1. aqueous-phase OH⁻ + Ge(OGeH3)(GeH3)2-GeH3 step cleaving the Ge-Ge bond (cluster representation of germanium with native oxide), adduct-free direct pathway, 1 M etchant, 3 added explicit waters: ωB97M-V/SMD//B3LYP-D4 (remark: this method missed its lab check; a structure keeps a stray imaginary mode) Gibbs free energy of the intermediate (bond cleaved, new group on the central atom) relative to the separated reactants at 25 °C 55.3 kJ/mol